First-principles data

| Crystal | System | Theory | Remark | Result |
|---|---|---|---|---|
| bare (110) face of tungsten | reaction HfCp(NMe2)3 → C11H22HfN3* + H* (by C-H scission; HfCp(NMe2)3 = (cyclopentadienyl)tris(dimethylamido)hafnium) at a full inhibitor layer of aniline (bound by aniline → C6H6N* + ½ H2; 2.7 per nm²), less one molecule per cell,, 1.48 nm² cell, gas at 10 Pa | transition-state theory on optB88-vdW//r2SCAN+rVV10 | not checked against measurements; an unconfirmed saddle; its electronic state is in doubt; with estimated vibrations | Arrhenius activation energy of the reaction from the adsorbed state (250 °C) 0.32 eV; log10 of the rate constant of the reaction from the adsorbed state in s⁻¹ (250 °C) 5.1 |
| TiN (100), bare | reaction [C6H6N]* + CCTBA → [C6H6N]Co2(CO)5(C6H10)* + CO (CCTBA = dicobalt hexacarbonyl tert-butylacetylene) at a full inhibitor layer of aniline (bound by aniline → C6H6N* + ½ H2; 4.5 per nm²), less one molecule per cell,, 1.78 nm² cell, gas at 10 Pa | transition-state theory on rev-vdW-DF2//r2SCAN+rVV10 | not checked against measurements; from a constrained structure, not a true saddle; with estimated vibrations | Arrhenius activation energy of the reaction from the adsorbed state (250 °C) 3.01 eV; log10 of the rate constant of the reaction from the adsorbed state in s⁻¹ (250 °C) -16.1; log10 of the reaction probability per collision (250 °C) -29.1 |
| amorphous Si3N4 with 4.3 NH2 and 4.3 NH per nm², carrying the product of CoCp(CO)2 → Co(C5H5)(CO)* + CO | reaction Co(C5H5)(CO)* + H2 → Co(C5H5)(CO)(H2) (which leaves the surface, with the co-reactant's H-H bond parted), 1.16 nm² cell, gas at 10 Pa | transition-state theory on rev-vdW-DF2//r2SCAN+rVV10 | not checked against measurements; a lower path may exist; a spin crossing wasn't calculated; a structure isn't fully relaxed; its edge-sharing tetrahedra may be unusually reactive; its electronic state is in doubt; one patch of a glass that a learned potential made; the precursor's own reaction is doubtful; the slab has a lower form | Arrhenius activation energy of the reaction from the adsorbed state (250 °C) 1.11 eV; log10 of the rate constant of the reaction from the adsorbed state in s⁻¹ (250 °C) 2.1; log10 of the reverse rate constant in s⁻¹ (250 °C) 2.9; log10 of the reaction probability per collision (250 °C) -11.3 |
| bare Cu(111) | reaction HfCl4 → HfCl3* + Cl* at a full inhibitor layer of diethyl disulfide (bound by Et2S2 → 2 C2H5S*; 2.7 per nm²), less one molecule per cell,, 1.48 nm² cell, gas at 10 Pa | transition-state theory on r2SCAN+rVV10 | not checked against measurements; the inhibitors move aside, over an unknown barrier; the reference layer relaxed to a lower form; with estimated vibrations | Arrhenius activation energy of the reaction from the adsorbed state (250 °C) 0.35 eV; log10 of the prefactor of the reaction from the adsorbed state in s⁻¹ (250 °C) 13.1; log10 of the rate constant of the reaction from the adsorbed state in s⁻¹ (250 °C) 9.7; log10 of the reverse rate constant in s⁻¹ (250 °C) 8.1; log10 of the forward rate per site in s⁻¹, ignoring the reverse reaction (250 °C) 4.1 |
| amorphous SiO2 surface bearing 4.1 OH groups per nm² | reaction O-H* + SiH2I2 → O-SiH2I* + HI at a full inhibitor layer of (dimethylamino)trimethylsilane (bound by SiMe3(NMe2) + H* → SiC3H9* + C2H7N; 2.8 per nm²), 1.45 nm² cell, gas at 10 Pa | transition-state theory on r2SCAN+rVV10 | not checked against measurements; one patch of a glass that a learned potential made; the slab has a lower form; with estimated vibrations | Arrhenius activation energy of the reaction from the adsorbed state (400 °C) 1.51 eV; log10 of the prefactor of the reaction from the adsorbed state in s⁻¹ (400 °C) 12.0; log10 of the rate constant of the reaction from the adsorbed state in s⁻¹ (400 °C) 0.7; log10 of the reverse rate constant in s⁻¹ (400 °C) 0.2; log10 of the reaction probability per collision (400 °C) -14.1 |
| amorphous WO3 with 4.1 OH per nm² (a model of tungsten's native oxide), carrying the product of O-H* + RuCp2 → O-Ru(C5H5)* + CpH | reaction Ru(C5H5)* + H2 → RuH* + CpH, 1.46 nm² cell, gas at 10 Pa | transition-state theory on optB88-vdW//r2SCAN+rVV10 | not checked against measurements; one patch of a glass that a learned potential made; the precursor's own reaction is doubtful; with estimated vibrations | Arrhenius activation energy of the reaction from the adsorbed state (250 °C) 1.11 eV; log10 of the rate constant of the reaction from the adsorbed state in s⁻¹ (250 °C) -0.9; log10 of the reverse rate constant in s⁻¹ (250 °C) 5.9; Arrhenius activation energy of desorption of the gaseous product (250 °C) 3.11 eV; log10 of the rate constant of desorption of the gaseous product in s⁻¹ (250 °C) -11.7; log10 of the forward rate per site in s⁻¹, ignoring the reverse reaction (250 °C) -7.6 |
| Si(100)-(2×1), with one H on each dimer atom, carrying the product of Ru(PhEt)(Et-chd) → Ru(PhEt)* + Et-chd | reaction RuH(PhEt)* + H2 → RuH(H2)* + PhEt, 1.18 nm² cell, gas at 10 Pa | transition-state theory on ωB97M-V//r2SCAN+rVV10 | not checked against measurements; a lower path may exist; the precursor's own reaction is doubtful; the products lie above the transition state | Arrhenius activation energy of the reaction from the adsorbed state (250 °C) 1.59 eV; log10 of the rate constant of the reaction from the adsorbed state in s⁻¹ (250 °C) -3.2; log10 of the reaction probability per collision (250 °C) -16.5 |
| amorphous HfO2 surface bearing 6.7 OH groups per nm² | reaction [C8H17O3P]H* + HfCp(NMe2)3 → [C8H17O3P]Hf(C5H5)(NMe2)2* + HNMe2 (HfCp(NMe2)3 = (cyclopentadienyl)tris(dimethylamido)hafnium) at a full inhibitor layer of octylphosphonic acid (bound by OctPO3H2 + OH* → PC8H17O3* + H* + H2O; 5.0 per nm²), less one molecule per cell,, 1.19 nm² cell, gas at 10 Pa | transition-state theory on ωB97M-V//r2SCAN+rVV10 | not checked against measurements; from a constrained structure, not a true saddle; one patch of a glass that a learned potential made; the reference layer relaxed to a lower form; with estimated vibrations | Arrhenius activation energy of the reaction from the adsorbed state (250 °C) 4.33 eV; log10 of the rate constant of the reaction from the adsorbed state in s⁻¹ (250 °C) -33.6; log10 of the reaction probability per collision (250 °C) -45.4 |